Computed values

Ba3 Ca1 O9 Pt2 (P-3m1)
functional: HSE
calculated band gap: 0.44 eV

Ca1 Cu1 S2 Se1 Y1 (Cmcm)
functional: GW (G0W0@r2SCAN)
calculated band gap: 2.54 eV